First-principles data

At the r²SCAN level, an Pt atom inserted into amorphous InGaZnO$_4$ (charge state +3, averaged over the lowest-energy site in each cell) (remark: this method missed its lab check; a learned potential made the glass) shows a distance from Pt to its nearest neighbor of 1.98 angstrom.